Computed values

monoclinic hafnium(IV) oxide (space group No. 14), complex of Sc on the Hf site and W on the Hf site, charge -1, spin 1, about C1 symmetry, nucleus: O with 1 W at 1.99 Å, 1 Hf at 2.03 Å and 1 Sc at 2.17 Å, 1.99 Å from the atom with the most spin; HSE06 hybrid DFT; smallest-magnitude principal value of the ¹⁷O hyperfine tensor 1.09 MHz; intermediate-magnitude principal value of the ¹⁷O hyperfine tensor 4.37 MHz; principal component of A(¹⁷O) with the largest absolute value -5.43 MHz; core contribution to the ¹⁷O Fermi contact term 1.64 MHz
alpha-aluminum(III) oxide, Se on the O site, charge +1, spin 1/2, about C2 symmetry, nucleus: O with 4 Al at 1.89 to 2.05 Å, 2.72 Å from the atom with the most spin, mean of 2 alike; HSE06 hybrid DFT (remark: this charge is never the stable one); smallest-magnitude principal value of the ¹⁷O hyperfine tensor -20.5 MHz; intermediate-magnitude principal value of the ¹⁷O hyperfine tensor -20.6 MHz; principal component of A(¹⁷O) with the largest absolute value -59.8 MHz; core contribution to the ¹⁷O Fermi contact term 10.5 MHz
m-zirconium(IV) oxide, complex of Ca on the Zr site and a vacancy on the O sublattice, charge -1, spin 1/2, on the O site with 3 Zr at a mean 2.09 Å, about C1 symmetry, nucleus: O with 4 Zr at 2.10 to 2.27 Å, 4.97 Å from the atom with the most spin; HSE06 hybrid DFT; smallest-magnitude principal value of the ¹⁷O hyperfine tensor -5.29 MHz; intermediate-magnitude principal value of the ¹⁷O hyperfine tensor -5.41 MHz; principal component of A(¹⁷O) with the largest absolute value -9.25 MHz; core contribution to the ¹⁷O Fermi contact term 0.71 MHz